{"formula": "an O vacancy holding two H in amorphous In-Ga-Zn oxide (In:Ga:Zn = 1:1:2)", "case": "mean over sites", "xc": "HSE06 (relaxed in HSE06)", "remark": "a learned potential made the glass; not checked against measurements", "reaction energy per H of filling the vacancy from H2 gas (negative if favourable) (charge +2 when empty and 0 when filled, Fermi level at the conduction band minimum) [eV]": -0.17}